Calculated properties

transition-state theory on rev-vdW-DF2//r²SCAN+rVV10 gives the etch step (*N)2(*NH)SiF + HF(g) → (*N)2SiF2···*NH2 (HF adding across the Si-N back bond (to *NH)) on β-Si3N4(0001) with 6.0 OH and 6.0 NH per nm² (1.50 nm² cell) (remark: r2SCAN+rVV10 missed its lab check on barriers; the surface is metastable, as it has a lower form) a log₁₀ of the surface reaction rate constant k (s⁻¹) from the adsorbed state at 25 °C of -9.5, a log₁₀ of the surface reaction rate constant k (s⁻¹) from the adsorbed state at 250 °C of -0.1 and a log₁₀ of the surface reaction rate constant k (s⁻¹) from the adsorbed state at 600 °C of 4.8.
transition-state theory on r²SCAN+rVV10 predicts that the etch step (*Ge)2(*GeH)GeF + HF(g) → (*Ge)2GeF2 + *GeH2 (HF breaking the Ge-Ge dimer bond) on (100) germanium with a 2×1 dimer reconstruction and every dimer atom singly H-terminated (lateral cell size: 1.28 nm²) (remark: this method missed its lab check on barriers) has a log₁₀ of the surface reaction rate constant k (s⁻¹) from the adsorbed state at 25 °C of -11.0, a log₁₀ of the surface reaction rate constant k (s⁻¹) from the adsorbed state at 250 °C of -0.8 and a log₁₀ of the surface reaction rate constant k (s⁻¹) from the adsorbed state at 600 °C of 4.7.
transition-state theory on rev-vdW-DF2//r²SCAN+rVV10 gives the reaction AlCl3(g) → AlCl2* + Cl* (dissociative adsorption; the two halves go to the two atoms of one dimer) at whichever two nearby dimer atoms give the lowest path (bare Si and bare Si) on adsorbate-free Si(001)-(2 × 1) (computational cell spanning 2.36 nm^2) (remark: r2SCAN+rVV10 missed its lab check on barriers; the saddle may be that of another motion) a log10 k for the surface reaction of the adsorbed reactant (k in s⁻¹, 400 °C) of 10.5, a log10 k for the surface reaction of the adsorbed reactant (k in s⁻¹, 600 °C) of 10.9, a log10 k for the surface reaction of the adsorbed reactant (k in s⁻¹, 800 °C) of 11.2 and a log10 k for the surface reaction of the adsorbed reactant (k in s⁻¹, 1000 °C) of 11.4.
transition-state theory on rev-vdW-DF2//r²SCAN+rVV10 gives the reaction O-In(NMe2)2* + H2O → O-In(NMe2)(OH)* + HNMe2 (co-reactant's ligand exchange; following O-H* + In(NMe2)3 → O-In(NMe2)2* + HNMe2; the grafted In is bonded to one O and one OH of the surface) on α-cristobalite SiO2(101) with 4.9 single silanols per nm² (1.63 nm² cell) (remark: r2SCAN+rVV10 missed its lab check on barriers; a barrierless path may exist; a lower path may exist; the products lie above the transition state; the starting surface has a lower form) a log10 k for the surface reaction of the adsorbed reactant (k in s⁻¹, 100 °C) of 10.0, a log10 k for the surface reaction of the adsorbed reactant (k in s⁻¹, 200 °C) of 10.6, a log10 k for the surface reaction of the adsorbed reactant (k in s⁻¹, 300 °C) of 11.0 and a log10 k for the surface reaction of the adsorbed reactant (k in s⁻¹, 400 °C) of 11.3.